Calculated properties

PBEsol gives a neutral Si vacancy (5-fold site) in Sr2Cu4ZnSi3 (P-4m2) (30-atom cell) a D(E) averaged from about 0.4 eV below to about 0.4 eV above E$_F$ of 0.412 states/eV per atom.